Calculated properties

We ran r²SCAN on FeIr₅ (Cm, monoclinic) and found that its largest spin moment within a sphere is 3.25 μB.

When FeHBr₄ (Cc, monoclinic) is calculated with r2SCAN+U+rVV10, the largest spin moment within a sphere is 3.84 μB and the best other order less best altermagnet is -2.8 meV per magnetic atom.

We ran r²SCAN on MnCo₄Ga₃ (R3̄m, rhombohedral) and found that its largest spin moment within a sphere is 3.35 μB.

We ran r²SCAN on V2Co3Si (P63/mmc) and found that its largest spin moment within a sphere is 1.45 μB and its best other order less best altermagnet is -56 meV per magnetic atom.